First-principles data

We ran PBE on a two-dimensional (2D) nanosheet of SnTiTeSSe2 and found that its E_mix (reference: TiSnS2Se2 and TiSnTe2Se2 sheets of the same type) is 2.692 meV per atom.